{"compound": "the gas-phase ion-pair formation e⁻ + HNiPr2 → NiPr2⁺ (rearranged) + H⁻ + e⁻", "system": "parent molecule: diisopropylamine", "method": "ωB97M-V//ωB97X-D3(BJ)", "remark": "not checked against measurements", "thermochemical threshold energy at 0 K [eV]": 8.30}
{"compound": "gas-phase ion-pair dissociation e⁻ + RuH2(CO) → RuH(CO)⁺ + H⁻ + e⁻", "method": "CCSD(T)//ωB97X-D3(BJ)", "remark": "not checked against measurements", "thermochemical threshold energy at 0 K [eV]": 10.30}
{"compound": "electron-impact cracking of WH2 gas to WH⁺ + H + 2e⁻", "method": "CCSD(T)//ωB97X-D3(BJ)", "remark": "not checked against measurements", "thermochemical threshold energy at 0 K [eV]": 10.79}
{"compound": "dissociative electron attachment to gas-phase SiOFBr yielding SiFBr⁻ + O", "method": "PBE0-D3(BJ)//ωB97X-D3(BJ)", "remark": "not checked against measurements", "thermochemical threshold energy at 0 K [eV]": 4.21}
{"compound": "the gas-phase ion-pair formation e⁻ + RhBr2 → RhBr⁺ + Br⁻ + e⁻", "method": "r2SCAN-D4//ωB97X-D3(BJ)", "remark": "not checked against measurements", "thermochemical threshold energy at 0 K [eV]": 8.17}
{"compound": "gas-phase dissociative electron attachment e⁻ + disilazane → NSi2H6⁻ + H", "method": "PBE0-D3(BJ)//ωB97X-D3(BJ)", "remark": "not checked against measurements", "thermochemical threshold energy at 0 K [eV]": 1.65}
{"compound": "the gas-phase dissociative ionization e⁻ + BCl3(AsH3) → BCl3 + AsH3⁺ + 2 e⁻", "method": "CCSD(T)//ωB97X-D3(BJ)", "remark": "not checked against measurements", "thermochemical threshold energy at 0 K [eV]": 9.63}
{"compound": "the gas-phase dissociative ionization e⁻ + BH(OtBu) → BH⁺ + OtBu + 2 e⁻", "method": "CCSD(T)//ωB97X-D3(BJ)", "remark": "not checked against measurements", "thermochemical threshold energy at 0 K [eV]": 14.85}
{"compound": "gas-phase ion-pair formation e⁻ + Mo(CO)2(CNMe) → Mo(CO)2⁺ + CNMe⁻ (as loosely held pieces) + e⁻", "system": "CNMe: methyl isocyanide", "method": "ωB97M-V//ωB97X-D3(BJ)", "remark": "not checked against measurements; unsure, as CCSD(T) disagrees", "thermochemical threshold energy at 0 K [eV]": 9.16}
{"compound": "gas-phase dissociative electron attachment e⁻ + Zr(OMe)4 → Zr(OMe)3 + OCH3⁻", "method": "ωB97M-V//ωB97X-D3(BJ)", "remark": "not checked against measurements", "thermochemical threshold energy at 0 K [eV]": 3.35}
{"compound": "gas-phase dissociative electron attachment e⁻ + Pd(hfac)2 → Pd(hfac) + hfac⁻", "system": "hfac: hexafluoroacetylacetonato", "method": "r2SCAN-D4//ωB97X-D3(BJ)", "remark": "not checked against measurements", "thermochemical threshold energy at 0 K [eV]": -0.13}
{"compound": "the gas-phase dissociative ionization e⁻ + BH(AsH3) → BH⁺ + AsH3 + 2 e⁻", "method": "ωB97M-V//ωB97X-D3(BJ)", "remark": "not checked against measurements; a ground state's spin is unsure; a species has a lower, rearranged form; the neutral has a lower form", "thermochemical threshold energy at 0 K [eV]": 9.90}
{"compound": "electron-impact cracking of TaI4 gas to TaI3⁺ + I + 2e⁻", "method": "PBE0-D3(BJ)//ωB97X-D3(BJ)", "remark": "not checked against measurements; includes a large, rough spin-orbit shift", "thermochemical threshold energy at 0 K [eV]": 10.17}
{"compound": "gas-phase dissociative ionization e⁻ + RhCp(C4H6) → RhCp + 1,3-C4H6⁺ + 2 e⁻", "system": "ligand: butadiene", "method": "ωB97M-V//ωB97X-D3(BJ)", "remark": "not checked against measurements", "thermochemical threshold energy at 0 K [eV]": 11.81}
{"compound": "the gas-phase dissociative electron attachment e⁻ + MoCl2Br3 → MoClBr3 + Cl⁻", "method": "PBE0-D3(BJ)//ωB97X-D3(BJ)", "remark": "not checked against measurements", "thermochemical threshold energy at 0 K [eV]": -1.68}
{"compound": "the gas-phase dissociative electron attachment e⁻ + MoO(NMe2) → MoO⁻ + NMe2", "method": "r2SCAN-D4//ωB97X-D3(BJ)", "remark": "not checked against measurements; a ground state's spin is unsure", "thermochemical threshold energy at 0 K [eV]": 2.62}